Calculated properties

Within HSE06 hybrid DFT, the XPS O 1s signal of trigonal Nb<sub>4</sub>Sr<sub>5</sub>O<sub>15</sub> [P-3c1, #165] is found to have a core-level-to-VBM binding energy difference of 526.23 eV.
orthorhombic V<sub>2</sub>SrO<sub>5</sub> [Pmmn, #59] (T = 300 K) was studied in r²SCAN+U, where its median phonon group velocity (heat-carrying modes, κ<sub>max</sub> direction) equals 2.5 km/s and its median τ of heat-carrying phonons along the κ<sub>max</sub> direction equals 9.1 ps.
Within HSE06 + SOC, holes in the valence band of monoclinic Mg<sub>3</sub>(AsO<sub>4</sub>)<sub>2</sub> (magnesium orthoarsenate) [P2<sub>1</sub>/c, #14] (remark: The holes are so heavy that they may hop rather than move in bands, which the calculation assumes) is found to have an absolute Seebeck coefficient S(T = 600 K) at doping level N = 1e+18 cm⁻³ of 865 μV K⁻¹, an absolute Seebeck coefficient S(T = 600 K) at doping level N = 1e+19 cm⁻³ of 667 μV K⁻¹, an absolute Seebeck coefficient S(T = 600 K) at doping level N = 1e+20 cm⁻³ of 468 μV K⁻¹ and an absolute Seebeck coefficient S(T = 600 K) at doping level N = 1e+21 cm⁻³ of 268 μV K⁻¹.
Within r2SCAN meta-GGA, rhombohedral Al<sub>3</sub>O<sub>3</sub>N [R-3m, #166] is found to have a specific heat at constant volume at 298 K of 0.770 J g⁻¹ K⁻¹.
monoclinic Ga<sub>2</sub>Ca<sub>3</sub>N<sub>4</sub> [C2/c, #15] was studied in r2SCAN meta-GGA, where its √⟨u²⟩ per Cartesian component for Ca at 298 K equals 0.086 Å, its √⟨u²⟩ per Cartesian component for Ga at 298 K equals 0.066 Å and its √⟨u²⟩ per Cartesian component for N at 298 K equals 0.077 Å.
MoCoB [Pnma] was studied in r²SCAN + SOC (remark: The undoped crystal's own electrons and holes change the coefficient by 10 μV/K or more up to 10²¹ per cm³ at 300 K, up to 10²¹ at 600 K and up to 10²¹ at 900 K, and the second set's often at heavier doping and lower temperature too. Those values hang on the overlap, and on giving electrons and holes the same relaxation time. r2SCAN can close a real gap. HSE06 gives these bands no gap), where its Seebeck coefficient S (undoped, DOS scattering, 300 K) equals 7 μV K⁻¹, its Seebeck coefficient S (undoped, DOS scattering, 600 K) equals 4 μV K⁻¹ and its Seebeck coefficient S (undoped, DOS scattering, 900 K) equals -1 μV K⁻¹.
Within r2SCAN meta-GGA, monoclinic Ba(IO<sub>3</sub>)<sub>2</sub>·H<sub>2</sub>O [C2/c, #15] (remark: has imaginary modes) is found to have a largest imaginary phonon frequency of -30 1/cm, a phonon cutoff frequency of 3600 1/cm and a highest Γ-point LO phonon wavenumber of 3600 1/cm.
CB electrons in trigonal Ga<sub>2</sub>Mg<sub>2</sub>S<sub>5</sub> [P-3m1, #164] was studied in r²SCAN + SOC, where its maximum power factor divided by relaxation time at 300 K with a Seebeck coefficient magnitude of at least 100 μV/K equals 2.2 ×10¹⁰ W/(m K² s) and its maximum power factor divided by relaxation time at 600 K with a Seebeck coefficient magnitude of at least 100 μV/K equals 7.1 ×10¹⁰ W/(m K² s).
Electrons in Ca5SnS6 [C2/m] was studied in HSE06 + SOC, where its absolute Seebeck coefficient S(T = 600 K) at doping level N = 1e+18 cm⁻³ equals -593 μV K⁻¹, its absolute Seebeck coefficient S(T = 600 K) at doping level N = 1e+19 cm⁻³ equals -395 μV K⁻¹, its absolute Seebeck coefficient S(T = 600 K) at doping level N = 1e+20 cm⁻³ equals -205 μV K⁻¹ and its absolute Seebeck coefficient S(T = 600 K) at doping level N = 1e+21 cm⁻³ equals -57 μV K⁻¹.
monoclinic MoLa<sub>2</sub>O<sub>6</sub> [P2<sub>1</sub>/c, #14] was studied in r2SCAN meta-GGA, where its mean vibrational wavenumber of the La sublattice equals 122 1/cm, its mean vibrational wavenumber of the Mo sublattice equals 259 1/cm and its mean vibrational wavenumber of the O sublattice equals 398 1/cm.
Within r2SCAN meta-GGA, BiAlCrO6 [P42nm] is found to have a √⟨u²⟩ per Cartesian component for Bi at 0 K of 0.026 Å, a √⟨u²⟩ per Cartesian component for Al at 0 K of 0.044 Å, a √⟨u²⟩ per Cartesian component for Cr at 0 K of 0.035 Å and a √⟨u²⟩ per Cartesian component for O at 0 K of 0.053 Å.
Within r²SCAN and r²SCAN+rVV10, monoclinic CrBa<sub>5</sub>N<sub>5</sub> [C2/m, #12] is found to have a maximum polar-mode LO frequency ω<sub>LO</sub> of 842 1/cm.
Within r²SCAN+rVV10, Ba2FeSbS5 [Pnma] is found to have a shortest Fe–S distance of 2.20 Å, a shortest Sb–S distance of 2.44 Å and a shortest Ba–S distance of 3.24 Å.
orthorhombic GaScSr<sub>2</sub>Se<sub>5</sub> [Cmc2<sub>1</sub>, #36] was studied in r²SCAN+rVV10 and r²SCAN, where its k²_max (thickness-shear mode) equals 0.6 %, its maximum effective transverse piezoelectric coefficient e<sub>31</sub>,f equals 0.29 C/m² and its maximum energy harvesting figure of merit equals 0.71 GPa.
cristobalite-like germanium diselenide [I-42d, #122] was studied in r2SCAN meta-GGA, where its hole polaron binding energy (Fröhlich model) equals 18 meV and its large-polaron binding energy for electrons equals 21 meV.
Within HSE06 + SOC, CB electrons in tetragonal KSb<sub>4</sub>F<sub>13</sub> [I4/m, #87] is found to have an absolute Seebeck coefficient S(T = 600 K) at doping level N = 1e+18 cm⁻³ of -701 μV K⁻¹, an absolute Seebeck coefficient S(T = 600 K) at doping level N = 1e+19 cm⁻³ of -502 μV K⁻¹, an absolute Seebeck coefficient S(T = 600 K) at doping level N = 1e+20 cm⁻³ of -306 μV K⁻¹ and an absolute Seebeck coefficient S(T = 600 K) at doping level N = 1e+21 cm⁻³ of -118 μV K⁻¹.
Within r²SCAN+rVV10 and r²SCAN, tetragonal In<sub>2</sub>AsP [P-4m2, #115] is found to have a maximum longitudinal piezoelectric coefficient e<sub>33</sub>* of 0.03 C/m², a maximum longitudinal piezoelectric strain constant of 0.3 pC/N, a highest piezoelectric d constant for shear deformation of 0.6 pC/N, a magnitude of the hydrostatic piezoelectric strain constant of 0.0 pC/N, a maximum longitudinal piezoelectric voltage coefficient of 2.8 mV m/N and a highest thickness coupling coefficient k_t² of 0.0 %.
Within r²SCAN + SOC, CB electrons in cubic NaAsF<sub>6</sub> (sodium hexafluoroarsenate) [Fm-3m, #225] is found to have an absolute Seebeck coefficient S(T = 300 K) at doping level N = 1e+18 cm⁻³ of -476 μV K⁻¹, an absolute Seebeck coefficient S(T = 300 K) at doping level N = 1e+19 cm⁻³ of -281 μV K⁻¹, an absolute Seebeck coefficient S(T = 300 K) at doping level N = 1e+20 cm⁻³ of -112 μV K⁻¹ and an absolute Seebeck coefficient S(T = 300 K) at doping level N = 1e+21 cm⁻³ of -28 μV K⁻¹.
La2CoTi3O10 [I-4m2] was studied in HSE06 hybrid DFT, where its clamped-ion dielectric permittivity ε(∞) equals 4.85, its real part of the refractive index equals 2.20, its optical anisotropy Δn equals 0.042, its reflectivity below the band gap equals 0.141 and its electronic polarizability equals 26.6 Å³ per formula unit.
Within r2SCAN meta-GGA, BiPtTe [P213] is found to have an electrical resistivity at 300 K of 35.0 uOhm cm.
Within r²SCAN+U, SrMnIrO6 [P312] is found to have an rms displacement of Sr along c at 298 K of 0.075 Å, a Sr RMS displacement ⊥ c at 298 K of 0.095 Å, an rms displacement of Mn along c at 298 K of 0.080 Å, a Mn RMS displacement ⊥ c at 298 K of 0.064 Å, an rms displacement of Ir along c at 298 K of 0.076 Å and an Ir RMS displacement ⊥ c at 298 K of 0.060 Å.
Within r2SCAN meta-GGA, monoclinic double perovskite NbInSr<sub>2</sub>O<sub>6</sub> is found to have a clamped-ion dielectric permittivity ε(∞) of 4.33, an ionic permittivity of 20.5, a real part of the refractive index of 2.08, an optical anisotropy Δn of 0.009, a reflectivity below the band gap of 0.123 and an electronic polarizability of 16.9 Å³ per formula unit.
Electrons in delafossite CuAlO2 [R-3m] was studied in HSE06 + SOC, where its absolute Seebeck coefficient S(T = 900 K) at doping level N = 1e+18 cm⁻³ equals -652 μV K⁻¹, its absolute Seebeck coefficient S(T = 900 K) at doping level N = 1e+19 cm⁻³ equals -456 μV K⁻¹, its absolute Seebeck coefficient S(T = 900 K) at doping level N = 1e+20 cm⁻³ equals -271 μV K⁻¹ and its absolute Seebeck coefficient S(T = 900 K) at doping level N = 1e+21 cm⁻³ equals -151 μV K⁻¹.
Within r²SCAN+U, monoclinic NiCuO<sub>2</sub> [C2/m, #12] (T = 300 K) is found to have a κ<sub>ph</sub> ∥ a of 23 W m-1 K-1, a lattice thermal conductivity along the b axis of 32 W m-1 K-1 and a κ<sub>ph</sub> ∥ c of 31 W m-1 K-1.